Simulation summary

Task: estimate the LAK result for Zr2Al intermetallic (I4/mcm) (remark: not checked against measurements).
Answer: ballistic conductance per area (across the (001) plane) 0.607 ×10¹⁵ S/m², ballistic conductance per area (across the (100) plane) 0.466 ×10¹⁵ S/m², ballistic conductance per area (across the (110) plane) 0.467 ×10¹⁵ S/m², ballistic conductance per area (across the (101) plane) 0.618 ×10¹⁵ S/m², ballistic conductance per area (across the (111) plane) 0.586 ×10¹⁵ S/m² and ballistic conductance per area (mean over all planes) 0.551 ×10¹⁵ S/m²

Q: What does RPBE on rescaled r2SCAN geometries give for a free-standing [2-1-10] NW (diameter 1.51 nm) of ruthenium (P63/mmc) (36 atoms per repeat) (remark: functionals differ widely on its moments; its moments gain little, and may vanish with more k-points)?
A: The density of states at the Fermi level is 1.33 states/(eV atom).

Task: estimate the PBEsol on r2SCAN geometries result for Sb_In at the (110) APB in indium phosphide (F-43m) (after sliding sideways from the ideal structure, charge 0) (remark: not checked against measurements; the reference site may not be converged).
Answer: segregation energy (on the site nearest the fault plane, negative if bound) -0.410 eV

Task: estimate the r2SCAN+rVV10//rev-vdW-DF2 result for C/Ir(211) adlayer system with atomic C (1.09 nm² cell) (remark: the surface itself rearranges; lies above a mixture of thinner and denser layers in rev-vdW-DF2).
Answer: mean formation energy per adsorbate (9.1 per nm², against CH4(g) and H2(g)) 1.92 eV